crystal & space group & functional & shortest center-to-vertex distance in the Si coordination polyhedron [angstrom] & maximum first-shell bond length around silicon [angstrom] \\
\hline
ordered Ge$_{0.25}$Si$_{0.75}$ & P2/m, No. 10 & HSE06 hybrid DFT & 2.332 & 2.413 \\
GdSiO & C2/m & DFT (PBEsol) & 2.397 & 2.398 \\
GeSi$_2$C$_3$ & Cm, No. 8 & DFT (PBEsol) & 1.908 & 1.933 \\
Ag$_2$CdSiSeTe$_3$ & Cm, No. 8 & HSE06 hybrid DFT & 2.301 & 2.536 \\
Ba2Rh2Si3Ge3 & C2 & r2SCAN meta-GGA & 2.394 & 2.706 \\
ordered Si$_{0.5}$Ge$_{0.25}$Sn$_{0.25}$ & Cm, No. 8 & r2SCAN meta-GGA & 2.365 & 2.578 \\
CoAlSi & P2$_1$/m, No. 11 & r2SCAN meta-GGA & 2.248 & 2.806 \\